Calculated properties

crystal	system	functional	nearest-neighbour distance from the molecule's Cl to surface Ru [Å]	nearest-neighbour distance from the molecule's Hf to surface Ru [Å]	shortest hafnium–sulfur distance, from the molecule to an inhibitor [Å]	Δz of the precursor's Hf from the undisturbed layer's top heavy atom, positive above it [Å]	q$_{Bader}$ of the adsorbed molecule [e]
bare (0001) face of ruthenium	HfCl4 adsorbed on a full inhibitor layer of thiophene (bound by thiophene → C4H4S*; 2.5 per nm²), less one molecule per cell,, 1.57 nm² cell	r2SCAN+rVV10	2.49	2.90	2.64	0.4	-0.25